| crystal | symmetry | case | method | remark | result |
|---|---|---|---|---|---|
| RhCuTe4 | P2/m | - | r2SCAN | - | lowest zone-centre optic mode frequency (negative when imaginary) 59.90 cm⁻¹ |
| RbTlHfF6 | P312 | - | vdW-DF3-opt2 | - | formation enthalpy -3.3 eV atom⁻¹ |
| Zn-Sc-Zr compound Zn2Sc2Zr | #139 | constrained to the Mg2Sc2Zr lattice | PBEsol | - | DOS near EF (about ±0.2 eV) 1.027 states/eV per atom; ħω_p (directional average) 3.459 eV; intraband plasma energy for polarisation parallel to the basal plane 3.768 eV; ħω_p,c 2.736 eV; ρ0λ averaged over transport directions 14.63 10⁻¹⁶ Ω m²; basal-plane ρλ 12.49 10⁻¹⁶ Ω m² |
| YIn3O6 | R3 | - | PBEsol | - | cell volume per atom 13 A^3/atom |
| AgGaTe2O8 | #12 | constrained to the AgInTe2O8 lattice | r2SCAN50 | - | computed lowest direct band-gap energy E_dir 5.742 eV |
| CaLaPd2As2 (calcium lanthanum palladium arsenide) | #164 | +1.2% strain applied along the [11-20] axis | r2SCAN | - | DOS near EF (about ±0.2 eV) 0.259 states/eV per atom; ΔE vs. the undeformed cell 0.836 meV atom⁻¹; σ (uniaxial, tension positive) 1.129 GPa |
| Mg-Sc-Pt compound MgScPt | #63 | -3% (001) biaxial strain | r2SCAN+SOC | - | cell volume per atom 18 A^3/atom |
| Al5PSb4 | #82 | - | B3PW91 | - | computed lowest direct band-gap energy E_dir 2.594 eV |
| K2PdS2 (potassium palladium sulfide) | #36 | - | MS-B86bl | - | me* 0.83 m_0 |
| B2PSb | #160 | -1% strain applied along the [11-20] axis | PBEsol | - | ΔE vs. the undeformed cell 1.220 meV atom⁻¹; σ (uniaxial, tension positive) -2.695 GPa |
| PtSeSO8 | Cm | - | rVV10 | doubtful: two programs disagree under rVV10 | hole conductivity effective mass (directional harmonic mean) 4.046 m_0 |
| CaBeAsH | #156 | - | MACE-MPA-0 (machine-learned potential) | - | lowest zone-centre optic mode frequency (negative when imaginary) 164.0 cm⁻¹ |